Calculated properties

[ωB97M-V//r2SCAN+rVV10] low-cristobalite SiO2(101) with 4.9 single silanol groups per square nanometre, reaction O-SiH3* + N2H4 → O-SiH2(NHNH2)* + H2 (co-reactant's ligand exchange; following O-H* + SiH3(NiPr2) → O-SiH3* + HNiPr2; the grafted Si is bonded to one O of the surface), 1.63 nm² cell (remark: not checked against measurements): E_ads before reaction (negative = bound) = -0.86 eV, energy of reaction between isolated reactants and isolated products = -0.82 eV, energy of the separated products relative to the separated reactants, at the best site found = -0.99 eV, ΔE_rxn from the separated reactants to the adsorbed products, prior to desorption = -0.89 eV, desorption energy of the gaseous product = 0.07 eV